DFT results

intermediate in the gas-phase exchange of ligands between ScCl₃ and BH₃ to give ScHCl₂ and BH₂Cl, in the singlet state, with the new bonds and those yet to be cleaved by PBE0-D3(BJ)//ωB97X-D3(BJ) (remark: not checked against measurements) → H − H(separated reactants) at 298 K -127.5 kJ/mol
a-GaZnO (Ga:Zn = 1:2), O atom (bonded to 1 Ga and 3 Zn at 1.88 to 2.06 Å), pristine structure from quench run 2 by LAK on r2SCAN geometries (remark: such values missed their lab check; a learned potential made the glass; the sign means little, as η is near 1) → C_Q(¹⁷O) -2.36 MHz
gaseous La(OMe)2, name: dimethoxolanthanum by ωB97M-V//ωB97X-D3(BJ) → proportion of La 6s character in the extra electron's orbital in the optimised anion structure 73 %, proportion of La 5d character in the extra electron's orbital in the optimised anion structure 12 %, contribution from outside the free atoms' occupied shells to the extra electron's orbital in the optimised anion 15 %, root-mean-square radius of the excess electron's orbital at the optimized anion geometry 3.1 angstrom
rutile-type TiO₂ with 1 substitutional Be on the Ti sublattice and 2 interstitial H per 16-formula-unit cell, relaxed to zero stress, lowest-energy configuration sampled, SG P1 by r2SCAN+rVV10 (remark: not checked against measurements; the rutile cell is partly reconstructed; the rutile cell can't hold a distortion that may lower it) → fraction of O character at the top of the valence band 0.97, Ti weight at the conduction band minimum (CBM) 0.95, O weight at the conduction band minimum (CBM) 0.05
amorphous SiO₂ with 4.1 OH per 100 Å² of surface, reaction [C2H3O2]* + Hf(NEtMe)4 → NEtMe* + [C2H3O2]Hf(NEtMe)3 (Hf(NEtMe)4 = tetrakis(ethylmethylamido)hafnium) at a full inhibitor layer of acetic acid (bound by AcOH + OH* → C2H3O2* + H2O; 3.4 per nm²), less one molecule per cell,, 1.45 nm² supercell, gas pressure 10 Pa by transition-state theory on HSE06-D3(BJ)//r2SCAN+rVV10 (remark: not checked against measurements; from a constrained structure, not a true saddle; one patch of a glass that a learned potential made; the slab has a lower form; with estimated vibrations) → log10 of the net rate per site in s⁻¹ at 150 °C, ignoring competing reactions -7.2, log10 of the net rate per site in s⁻¹ at 250 °C, ignoring competing reactions -7.4, log10 of the net rate per site in s⁻¹ at 350 °C, ignoring competing reactions -7.4
SiF₄/C49-TiSi₂(021) (Si-terminated, a < c < b) by detailed balance with unit sticking on r2SCAN+rVV10//rev-vdW-DF2 (remark: the same calculation in rev-vdW-DF2 missed its lab check on binding energies) → log10 of the desorption rate constant in s⁻¹ at 200 °C 12.9, log10 of the desorption rate constant in s⁻¹ at 300 °C 13.1, log10 of the desorption rate constant in s⁻¹ at 400 °C 13.3
inward diffusion of H at the stepped Mo(321) surface, the most weakly bound atom of an adsorbed layer of 14.4 H atoms/nm² (8 per cell), with the others left on the surface, from its most stable site on the surface to that up to 2.15 Å deep, no tunneling by r2SCAN+rVV10 + harmonic transition-state theory on rescaled rev-vdW-DF2 geometries and vibrations (remark: not checked against measurements) → base-10 logarithm of the rate constant in s⁻¹ at 200 °C 2.8, base-10 logarithm of the rate constant in s⁻¹ at 300 °C 4.6, base-10 logarithm of the rate constant in s⁻¹ at 400 °C 5.9
beta-Si3N4 (P63/m), C on Si's site next to O on N's site, charge -1, on the N site with 3 Si at 1.73 to 1.74 Å by r2SCAN → average partial charge from Bader analysis of 3 nitrogen atoms 1.9 Å away from the defect center -1.90 e, Bader effective charge of an individual Si atom at a distance of 2.5 Å from the defect center 3.12 e, Bader effective charge of an individual Si atom at a distance of 2.6 Å from the defect center 3.12 e, Bader effective charge of an individual Si atom at a distance of 2.9 Å from the defect center 3.07 e, Bader effective charge of an individual N atom at a distance of 3.1 Å from the defect center -2.31 e, Bader effective charge of an individual Si atom at a distance of 3.2 Å from the defect center 3.07 e
underdense amorphous InGaZnO₄ of density 4.75 g/cm³, interstitial H (charge 0; as H on metal; nearest metals Zn at 1.6 Å, In at 2.1 Å, Zn at 3.2 Å, In at 3.5 Å and Ga at 3.6 Å) by LAK on r2SCAN geometries (remark: not checked against measurements; a learned potential made the glass; the structure isn't a minimum in HSE06; this form is never the stable one in HSE06) → rms EPR linewidth ΔB_rms (whole pattern, In, Ga and H hyperfine structure) 24.9 mT, standard deviation of the full EPR spectrum due to In, Ga and H hyperfine splittings excluding the largest-contributing nucleus 11.4 mT, normalized participation ratio of the spin density (~170-atom cell) 0.046
GaN, N interstitial, charge -1, Cs symmetry, local vibrational mode: the 2nd highest of 5, mostly of atoms other than the defect's N by r2SCAN → harmonic isotopic shift on substituting ¹⁵N for ¹⁴N at a site 1.45 Å from the defect's N -27.4 1/cm
C6* (chain) → 2 CCC* on Si-terminated TaSi₂(101̄2), chain-C6: a chain of bare carbon atoms by rev-vdW-DF2 (remark: the surface itself rearranges; a much lower path may exist) → C···C distance in the TS, breaking bond 1.97 angstrom, modulus of the imaginary harmonic frequency of the transition structure on a rigid slab 448 1/cm, net adsorbate charge at the transition state from Bader analysis -4.37 e, E_ZPE(TS) − E_ZPE(IS) -0.10 eV
a-InGaO (In:Ga = 3:1), H atom (of a hydroxyl; nearest O at 0.995 and 1.68 Å; its O has In at 2.14 Å (which has 6 O), In at 2.25 Å (6 O), In at 2.27 Å (6 O)) at an O vacancy holding two H (charge +2; as one H on metal and a hydroxyl; the missing O was bonded to 1 In and 2 Ga; nearest metals In at 1.8 Å, Ga at 1.8 Å, Ga at 2.7 Å, Ga at 2.9 Å and Ga at 3.5 Å) by HSE06 on r2SCAN geometries (remark: such values missed their lab check, which had only other elements; a learned potential made the glass) → quadrupolar coupling C_Q(²H) 0.202 MHz, asymmetry parameter of the nuclear quadrupole interaction 0.01
the gas-phase dissociative ionization e⁻ + SiF3(OEt) → SiF3 + OEt⁺ (rearranged) + 2 e⁻ by ωB97M-V//ωB97X-D3(BJ) (remark: not checked against measurements) → 0 K thermochemical threshold energy 11.66 eV
Ti in place of one Ir atom 0.7 Å below the stepped Ir(211) surface by rev-vdW-DF2 (remark: this method missed its lab check on pure metals) → substitution energy of Ti for Ir relative to bulk Ti and bulk Ir -2.70 eV, segregation energy E_seg with respect to the same type of site at a depth of 4.6 Å (negative if this site is favoured) -0.18 eV
an isolated pair of neutral Rh and Bi atoms, lowest electronic state found, positive if the Bi end is positive by scalar-relativistic r2SCAN → μ(R = 1.5 Å) 0.90 D, μ(R = 1.6 Å) 0.64 D, μ(R = 1.8 Å) 0.46 D, μ(R = 2 Å) 0.45 D, μ(R = 2.2 Å) 0.38 D, μ(R = 2.4 Å) -1.80 D
monoclinic HfO₂, As on the O site, O site surrounded by 3 Hf atoms averaging 2.08 Å away, m_tot(q = +5) = 0 μB, m_tot(q = +4) = 1 μB, q = +4 not in its ground-state configuration by HISS + one-dimensional multiphonon theory with HSE06 coupling (remark: it has rearranged away from the named sites; one charge is never the lowest (negative U); other routes probably dominate; depends on where the coupling is taken; such values missed their lab check badly, and real capture can be far faster) → electron capture cross-section σn at 300 K via direct multiphonon emission, defect charge q = +5 before capture 3.6e-24 cm²
amorphous 1:3:2 indium-gallium-zinc oxide, O atom (bonded to 1 In and 2 Ga; 3.63 Å from the defect) at interstitial H (charge -1; as a hydroxyl; nearest metals Ga at 2.3 Å, Zn at 2.5 Å, Ga at 2.8 Å, Zn at 2.8 Å and Ga at 2.9 Å) by LAK on r2SCAN geometries (remark: such values missed their lab check; a learned potential made the glass; metals trap two of the electrons, and in HSE06 such forms are almost never as stable as charge +1; the sign means little, as η is near 1) → C_Q(¹⁷O) -2.92 MHz
F-doped amorphous In-Ga-O (one F_O, In:Ga = 1:1), charge -1, as a fluoride ion, with two electrons trapped near it, with F bonded to In at 2.18 Å, In at 2.19 Å by r2SCAN (remark: a learned potential made the glass) → maximum harmonic wavenumber ν̃_max of the defect atoms, host held fixed 331 1/cm, net atomic charge of that F from Bader analysis -0.80 e
Ge, K on a lattice site by HSE06 (remark: an unsure finite-size correction; a charge may not be stable; not converged with the cell's size; unreliable, as a larger cell changes the relaxation energy greatly; this method missed its lab check on levels) → average vibrational quantum for hole capture by a center of charge -2 17 meV
H-capped silicon (100)-(2×1) surface, one H on each atom of the dimers, TiI4 adsorbed, slab cell with a surface area of 1.18 nm² by transition-state theory on HSE06-D3(BJ)//r2SCAN+rVV10 (remark: not checked against measurements) → log10 of the rate coefficient for molecular desorption in s⁻¹ at 150 °C 9.0, log10 of the rate coefficient for molecular desorption in s⁻¹ at 250 °C 10.6, log10 of the rate coefficient for molecular desorption in s⁻¹ at 350 °C 11.6, log10 of the rate coefficient for molecular desorption in s⁻¹ at 450 °C 12.4
CdPt₂Ca₂ (Immm), r2SCAN-relaxed structure, a < b < c by LAK → ρ₀λ product along a (constant mean free path approximation) 11.6 ×10⁻¹⁶ Ω m², ρ₀λ product along b (constant mean free path approximation) 13.9 ×10⁻¹⁶ Ω m², ρ₀λ product along c (constant mean free path approximation) 21.7 ×10⁻¹⁶ Ω m², constant-mean-free-path ρλ (harmonic mean over the three principal axes) 14.7 ×10⁻¹⁶ Ω m²
isolated system of one neutral strontium atom and one neutral zirconium atom, lowest electronic state found, head-on collision, vs. center-of-mass energy by scalar-relativistic ωB97M-V (remark: not checked against measurements) → minimum approach distance at an energy of 1000 eV 0.644 angstrom, minimum approach distance at an energy of 3000 eV 0.4619 angstrom
RuCp2 adsorbed on Ru(10-15) precovered with 1.8 (Cp) per nm², 1.69 nm² cell by rev-vdW-DF2 → d_min(Ru_ads-Ru_surf) 2.66 angstrom, shortest adsorbate-to-substrate C–Ru bond distance 2.14 angstrom, shortest adsorbate-to-substrate H–Ru bond distance 1.89 angstrom, max. Ru-C bond length (adsorbate) 2.27 angstrom, longest intra-adsorbate C-C bond length 1.48 angstrom, C–H bond distance in the adsorbate 1.17 angstrom
amorphous 3:1:2 indium-gallium-zinc oxide, Zn atom (bonded to 4 O at 1.95 to 2.08 Å), pristine structure from quench run 1 by HSE06 on r2SCAN geometries (remark: such values missed their lab check; a learned potential made the glass) → zinc-67 quadrupolar coupling C_Q -18.4 MHz